Computed values

GGA-PBEsol predicts that Ti (space group Fm-3m) has a density of electronic states g(E) within roughly 0.4 eV on either side of the Fermi level of 1.632 states/eV per atom.
r²SCAN predicts that a Sn dopant on an In site (Sn_In) in Hf5NbIn2 (space group C2/m) (1/8 substitution) has a density of electronic states g(E) within roughly 0.4 eV on either side of the Fermi level of 0.799 states/eV per atom.
AM05 predicts that a W dopant on a Si site (W_Si) in Cr3Si-type trimolybdenum silicide (1/8 substitution) has a density of electronic states g(E) within roughly 0.4 eV on either side of the Fermi level of 0.590 states/eV per atom.
HSE predicts that Co2Rh4Ni5 (space group P-1) has a density of electronic states g(E) within roughly 0.4 eV on either side of the Fermi level of 0.401 states/eV per atom, a spin polarisation in the vicinity of the Fermi level of -25.74 % and a maximum atom-resolved spin moment of 2.286 μB.